[transition-state theory on r2SCAN+rVV10] amorphous Al2O3 with 7.2 OH per nm², reaction O-H* + MoOCl4 → O-MoOCl3* + HCl at a full inhibitor layer of bis(dimethylamino)dimethylsilane (bound by SiMe2(NMe2)2 + H* → SiC4H12N* + C2H7N; 1.8 per nm²), less one molecule per cell,, 1.11 nm² cell, gas at 10 Pa (remark: not checked against measurements; one patch of a glass that a learned potential made; other bonds change too; the slab has a lower form; with estimated vibrations): log10 of the rate constant of the reverse reaction in s⁻¹ at 400 °C = 5.9, activation energy from the local Arrhenius slope for gaseous product desorption at 400 °C = 0.39 eV, log10 A (s⁻¹) for desorption of the gaseous product at 400 °C = 14.2, log10 of the first-order rate constant for desorption of the gaseous product in s⁻¹ at 400 °C = 11.3
[scalar-relativistic PBE0] Mn–Te pair (neutral atoms, isolated), lowest electronic state found, head-on collision, by centre-of-mass energy (remark: not checked against measurements): distance of closest approach at 1 eV = 1.900 Å, distance of closest approach at 3 eV = 1.812 Å, distance of closest approach at 10 eV = 1.634 Å, distance of closest approach at 30 eV = 1.404 Å, distance of closest approach at 100 eV = 1.119 Å, distance of closest approach at 300 eV = 0.864 Å